{"formula": "rhombohedral lanthanum scandate", "sg": "No. 161", "xc": "AM05", "remark": "doubtful: the cell and its end members may not have kept one structure", "energy of mixing from La2O3 and Sc2O3 in the R-3c structure [meV/atom]": -86.51}